Calculated properties

compound	space group	system	method	remark	result
bare Ta(110) surface	-	C atom (in C2H5Ga; bonded to 2 H, C and Ga) of reacted GaEt3 (split into C2H5Ga (on Ta), C2H5 (on Ta), C2H4 (on Ta) and H (on Ta)), coverage 0.81 per nm²	r2SCAN on r2SCAN+rVV10 geometries	other products may be lower; a charge-transfer final state, so the main line may lie higher	final-state Bader charge of C, including the core-hole charge -1.16 e; adsorbate's uptake of Bader electrons in response to core ionisation (overstates the charge transfer) 0.83
reaction Si2H6* → 2 SiH3* on Ru/Si-terminated CsCl-type RuSi(110) precovered with 7.2 Cl per nm²	-	0.97 nm² cell	harmonic transition-state theory on optB88-vdW//rev-vdW-DF2	the same calculation in rev-vdW-DF2 missed its lab check on clean surfaces' barriers; the surface itself rearranges; the layer rearranges into a higher form than its reference, and a lower one may exist	decadic logarithm of the forward rate coefficient in s⁻¹ at 200 °C 4.9; decadic logarithm of the forward rate coefficient in s⁻¹ at 300 °C 6.2; decadic logarithm of the forward rate coefficient in s⁻¹ at 400 °C 7.1; 300 °C reverse rate constant per site at unit coverages, log10(k/s⁻¹) 6.0
Ca-Zr co-doped wurtzite GaN with 8.33% Ca and 8.33% Zr on the cation sites	-	(0001) film at +2% biaxial strain, one quasi-random Ga40Ca4Zr4N48 cell, uniform polarization reversal through the layered hexagonal structure	r2SCAN	the same calculation in r2SCAN+rVV10 missed its lab check; real films switch at far lower fields	theoretical intrinsic coercivity from the steepest slope of the polarization-reversal path, forward 28.5 MV/cm; intrinsic switching field from the maximum slope of the energy path, backward 27.8 MV/cm
CdTe	F-43m	interstitial Ag at the Cd core of the 30° Shockley partial, Burgers vector 1/6⟨112⟩, line along ⟨110⟩, glide plane (111), core structure: glide set, unreconstructed, one defect per 18.5 Å of line	HSE06 on r2SCAN geometries	not checked against measurements; includes the potential of a charged line, which depends on the cell	(+1/-1) transition level above the bulk valence band maximum for the defect at the dislocation core 1.06 eV
indium zinc oxide (amorphous, 1 In per 5 Zn)	-	O atom (bonded to 1 In and 3 Zn; 3.19 Å from the defect) at an O vacancy holding one H (charge +1; as H on metal; the missing O was bonded to 1 In and 3 Zn; nearest metals Zn at 2.1 Å, Zn at 2.2 Å, Zn at 2.4 Å, In at 2.4 Å and Zn at 3.1 Å)	HSE06 on r2SCAN geometries	such values missed their lab check; a learned potential made the glass; the sign means little, as η is near 1	C_Q(¹⁷O) 1.70 MHz
bare Ir(111) surface	-	C atom (bonded to H, 2 C and Hf) of intact adsorbed HfCp(NMe2)3, coverage 0.98 per nm²	PBEsol ΔSCF on r2SCAN+rVV10 geometries	not checked against measurements; partly dissociated, with a bond stretched by over 18%	core-level C 1s binding-energy shift (relative to C bonded to H, 2 C and Hf in gaseous HfCp(NMe2)3, after adding the adsorbate-free surface's work function) -0.59 eV
indium gallium oxide (amorphous, 2 In per 1 Ga)	-	O atom (bonded to 1 In and 2 Ga; to 2 In and 2 Ga without the defect; 2.50 Å from the defect) at an O vacancy holding one H (charge -1; as H on metal; the missing O was bonded to 2 In and 1 Ga; nearest metals Ga at 1.5 Å, In at 2.0 Å, In at 2.6 Å, In at 3.2 Å and Ga at 3.2 Å)	HSE06 on r2SCAN geometries	such values missed their lab check; a learned potential made the glass; it may ionize in a larger cell; metals trap two of the electrons, and in HSE06 such forms are almost never as stable as charge +1; the sign means little, as η is near 1	C_Q(¹⁷O) 4.12 MHz
4H-SiC	P63mc	Nb on Si's site, 4H polytype, quasi-cubic (k) Si site, charge -1, 2 unpaired electrons, no free-carrier scattering, 1e20 defects/cm³	r2SCAN + T-matrix and Boltzmann transport	this method missed its lab check on dopants that give free carriers; the defect's scattering is probably a little low; leaves out scattering by the defect's spin or reorientation; rough, as its electronic state depends on the k-points	lattice thermal conductivity perpendicular to the c axis at 300 K 170 W m⁻¹ K⁻¹; lattice contribution to the thermal conductivity in the c direction at 300 K 147 W m⁻¹ K⁻¹
trisilylamine adsorbed on hydroxylated monoclinic HfO2(-111), with 2.3 terminal OH, 2.3 bridging OH and 2.3 H2O per nm²	-	coverage 0.76 per nm², intact	r2SCAN+rVV10	-	shortest bond length between an N atom of the adsorbate and an Hf atom of the surface 2.36 Å; shortest bond length between an H atom of the adsorbate and an Hf atom of the surface 2.01 Å; shortest bond length between an Si atom of the adsorbate and an O atom of the surface 1.81 Å; maximum change in Si–H bond length upon adsorption 0.201 Å; maximum change in Si–N bond length upon adsorption 0.156 Å
a free-standing (111) film of 6 cation layers cut from monoclinic (P21/c) ZrO2	-	bare, doped with 1 Sr for Zr and 1 O vacancy per 49 Å² cell, dopants in the outermost cation layer	one-shot HSE06 on r2SCAN+rVV10 orbitals and geometries	not checked against measurements; the k-mesh can miss a band edge	vacuum level on the side nearer the dopants minus the valence band edge energy 7.20 eV; ionization energy at the surface far from the dopants 7.54 eV; electron affinity of the surface near the dopants 2.09 eV; far-side electron affinity 2.43 eV; calculated bandgap energy (counting any surface states) 5.11 eV
cubic ordered Mg0.125Zn0.875Se	F-43m	In at the Zn position (InZn), an ordered alloy, on the 4b site with 4 Se neighbours at a mean 2.47 Å, with the pure elements as reservoirs	HSE06	not checked against measurements	formation energy for E_F in the middle of the band gap 0.50 eV; q minimizing the formation energy E_f(q) at E_F = E_g/2 above the VBM 1 e; charge-state +1 formation energy (E_F at the VB maximum) -0.75 eV
Si(001)-(2×1), bare except at the reaction site	-	reaction GeH3* → GeH2* + H* (decomposition of an adsorbed fragment; the group's H moves to a surface Si atom that is three or more bonds from its site) at the two atoms of one dimer (Si-GeH3 and Ge-H), 2.36 nm² cell	r2SCAN+rVV10	not checked against measurements; a bare dimer is flat rather than buckled in some state	reaction energy (ΔE_rxn) 0.32 eV; energy of reaction to the product, lowest-energy site found -1.04 eV
the aqueous conversion of [Fe(C2O4)(OH)(H2O)3]⁻ (octahedral, quintet, ligand bound by 2 carboxyl O) to [Fe(C2O4)(OH)(H2O)]⁻ (tetrahedral, quintet, ligand bound by 2 carboxyl O)	-	balanced by liquid water; ligand, in any protonation state: oxalate	PBE0-D3(BJ)/SMD//B3LYP-D4 with no outer waters	not checked against measurements	standard Gibbs energy difference (products − reactants) at 25 °C 0.4 kJ mol⁻¹
Al adatom at a close-packed V(110) step	-	-	RPBE	the same calculation in r2SCAN+rVV10 missed its lab check on barriers	edge-diffusion activation barrier at the lower step edge (hop mechanism) 0.227 eV; step-descent barrier by hopping, from the upper step edge 0.989 eV; step-edge exchange barrier for downward transport, referenced to the adatom at the upper edge 0.155 eV
Pca2₁ Hf0.5Zr0.5O2 with 3.12% Sr on cation sites, compensated by vacancies on 1.56% of O sites	-	(111) film at -2% biaxial strain, one quasi-random Zr16Hf15SrO63 cell, uniform polarization reversal with oxygen crossing the cation planes, through Pbcm	HSE06 on r2SCAN+rVV10 geometries	not checked against measurements	switching barrier E_b 156.2 meV per formula unit
Al2O3 (amorphous, 7.2 surface F per nm²)	-	O atom (bonded to H and O, and to Al of the surface) of intact adsorbed H2O2, coverage 0.90 per nm²	HSE06 ΔSCF on r2SCAN+rVV10 geometries	not checked against measurements; one small patch, and a learned potential made the glass; the surface is metastable, as it has a lower form; a bond of the surface opens; less sure, as electrons probably drifted into a level that the hole pulls down	O 1s binding energy shift relative to the O atom bonded to H and O in gas-phase H2O2 1.47 eV
one Cl atom on free-standing monolayer h-BN with a four-atom hole (one B and its three neighbours)	-	-	r2SCAN+rVV10	barely checked against measurements	adsorption energy E_ads at the most favourable site (referenced to the free atom, positive means bound) 2.34 eV; relative energy at the most stable site, ½ Cl2 reference -1.05 eV; deepest-site energy referenced to an adatom on the defect-free sheet -1.70 eV
fully H-covered Ge(111) surface (one terminal H per first-layer Ge)	-	band of the antisymmetric N-C stretch of CH3 bonded to N (3 modes per cell) at the reacting site after the step Ge-H* + Hf(NMe2)4 → Ge-Hf(NMe2)3* + HNMe2, 1.2 nm² cell	rev-vdW-DF2	not checked against measurements; the product may have lower forms	out-of-plane IR intensity per cell 7.5 km/mol
*CH2CHC → *CHCHC + *H over Rh(100)	-	-	optB88-vdW//rev-vdW-DF2	not checked against measurements	reaction energy for separately adsorbed reactants and products 0.20 eV
hexagonal TiB2	P6/mmm	vacancy-mediated migration of Nb, on Ti's site, paired with a vacancy of Ti	optB86b-vdW on r2SCAN geometries	not checked against measurements; may not be converged with the cell's size	solute–vacancy binding energy (positive = attractive) 0.26 eV
CO2 adsorbed on η2-CuAl(001) terminated by Al and Cu (axes b < c < a)	-	-	detailed balance with unit sticking on RPBE//rev-vdW-DF2	the same calculation in rev-vdW-DF2 missed its lab check on binding energies	log10 of the desorption rate constant in s⁻¹ at 200 °C 8.7; log10 of the desorption rate constant in s⁻¹ at 300 °C 10.1; log10 of the desorption rate constant in s⁻¹ at 400 °C 11.0
amorphous GeO2 network	-	one NH3 molecule, at one cell's bottleneck, in a ring of 11 Ge and 11 O atoms, centred 2.21 Å from the nearest atom of the undisturbed glass, closest contact H to O 1.84 Å	r2SCAN+rVV10	not checked against measurements; a learned potential made the glass; a lower path may be missing	gas permeation barrier, taken as the maximum insertion energy along the easiest path through the glass with respect to the free gas 0.16 eV; diffusion barrier (highest point on the lowest-barrier path through the glass, relative to the lowest-energy site) 1.39 eV; permeation-barrier zero-point correction ΔE_ZPE 0.12 eV
SiCl3N(C(CH3)(NCH(CH3)2))(CH(CH3)2) adsorbed on Ni/Si-terminated NiSi(010) (axes b < a < c)	-	-	r2SCAN+rVV10//rev-vdW-DF2	the same calculation in rev-vdW-DF2 missed its lab check; a lower, chelated state may have been missed	adsorption energy (negative values indicate binding) -1.63 eV; E_form relative to CH4, NH3, SiH4, HCl and H2 gases 2.88 eV
bixbyite In2O3	-	N-Ga pair (NO–GaIn), charge 0, spin 1/2, on the In site with 6 O at a mean 2.19 Å, about C1 symmetry, nucleus: In with 6 O at 2.13 to 2.23 Å, 4.19 Å from the atom with the most spin	PBEsol on HSE06 geometries	the isotropic part lacks core polarization	indium-115 isotropic HFC constant -14.5 MHz; anisotropic ¹¹⁵In hyperfine interaction constant b (A∥ = a + 2b) 1.02 MHz
reaction MoCp(CO)2(NO)* → Mo(CO)2(NO)* + (Cp)* on Mo(321) precovered with 6.6 CO per nm²	-	1.67 nm² cell	RPBE//rev-vdW-DF2	the layer rearranges into a higher form than its reference, and a lower one may exist; only an estimate, as no saddle converged	E_a from the adsorbed reactant 3.57 eV; E_TS − E(gas-phase reactant) 2.06 eV
gaseous NbCl5(OMe2)⁺	-	doublet, cation of: pentachloro(dimethyl ether)niobium	ωB97X-D3(BJ)	-	zero-point vibrational energy (ZPVE) 2.458 eV
excess hydrogen atom in a-Ru80P20	-	in one cell, at the most stable site, with nearby atoms Ru 1.87, Ru 1.89, Ru 1.97, Ru 2.04, Ru 2.05 Å away, without zero-point energy	RPBE on rescaled r2SCAN geometries	the same calculation in r2SCAN missed its lab check on diffusion barriers; a learned potential made the glass	ΔE_sol per atom from H2(g) at the lowest-energy site 0.20 eV
wurtzite AlN	-	vacancy-Ca pair (VN–CaAl), net spin 1 μB at charge +1 and 0 μB at charge 0	r2SCAN	-	generalised configuration coordinate offset ΔQ between the +1 and 0 charge states 3.37 amu^½ Å; maximum atomic displacement between charge states +1 and 0 0.52 Å
a regular Si-O bond near the interface of SiO2 on 4H-SiC(11-20)	-	0.2 Å into the 4H-SiC from interface 1, total charge 0, reaction: Si-O + H2O → Si-OH + H-O	r2SCAN + harmonic transition-state theory	one path at one site in one model; may include a change elsewhere in the stack; the products have a lower arrangement; only H's modes are counted, with one too many at the saddle; no tunnelling; not checked against measurements	kinetic isotope effect on the reverse rate constant, k_H/k_D, at 125 °C 1.0; kinetic isotope effect on the reverse rate constant, k_H/k_D, at 400 °C 1.0
GaSb	F-43m	recoiling Ga atom, bonded to 4 Sb, 144-atom cell at 0 K, kicked about 3° off [111], 3° from pointing at a bonded neighbour, on a line that passes 0.1 Å from the Sb atom 2.6 Å ahead, one trajectory after a recoil of 14.3 eV	r2SCAN	not checked against measurements; the pseudopotentials are a few % off in the closest collision	trajectory's peak potential energy above that of the defect-free crystal 12.61 eV
zinc-blende ZnSe	F-43m	Sb on Se's site, charge -1, no free-carrier scattering, 1e20 defects/cm³	r2SCAN + T-matrix and Boltzmann transport	this method missed its lab check on dopants that give free carriers; the defect's scattering is probably a little low; the change in the bonds probably reaches beyond the atoms calculated	avg. phonon-defect scattering rate (ΔIFC only, f = 0.5 THz) 0.0095 ns⁻¹; avg. phonon-defect scattering rate (ΔIFC only, f = 1 THz) 0.23 ns⁻¹; avg. phonon-defect scattering rate (ΔIFC only, f = 1.5 THz) 3.7 ns⁻¹; avg. phonon-defect scattering rate (ΔIFC only, f = 2 THz) 31 ns⁻¹; avg. phonon-defect scattering rate (ΔIFC only, f = 3 THz) 29 ns⁻¹
gas-phase dissociative electron attachment e⁻ + As(NHMe)3 → As(NHMe)2⁻ + NHMe	-	-	ωB97M-V//ωB97X-D3(BJ)	not checked against measurements	thermochemical threshold E_th(0 K) 1.93 eV